When Li2MgZrTe4 (P2/m) is calculated with r2SCAN+rVV10, the Fermi-level DOS including spin-orbit effects is 0.014 per eV per atom.
We ran r²SCAN on La₂Pd₃AuAs₄ (P4̄m2) and found that its Fermi-level DOS including spin-orbit effects is 0.35 per eV per atom.
When Y5W2C7 (Cmmm) is calculated with r²SCAN, the Fermi-level DOS including spin-orbit effects is 0.18 per eV per atom and the cohesive energy per atom with spin-orbit coupling (SOC) is 6.83 eV per atom.
When Hf₃Cu₄Si₂ (P6̄2m) is calculated with r²SCAN, the Fermi-level DOS including spin-orbit effects is 0.33 per eV per atom and the cohesive energy per atom with spin-orbit coupling (SOC) is 5.30 eV per atom.
When Y₂Pd₄Ga₃Sn (P4̄m2) is calculated with r²SCAN, the Fermi-level DOS including spin-orbit effects is 0.52 per eV per atom.
We ran r²SCAN on TaRu3 (Pnma) and found that its Fermi-level DOS including spin-orbit effects is 0.70 per eV per atom and its cohesive energy per atom with spin-orbit coupling (SOC) is 6.62 eV per atom.
We ran r2SCAN+rVV10 on Gd3SiI3 (I4132) and found that its Fermi-level DOS including spin-orbit effects is 0.35 per eV per atom.
We ran r²SCAN on ThCr2Si2-type SmIr₂Si₂ and found that its Fermi-level DOS including spin-orbit effects is 0.39 per eV per atom.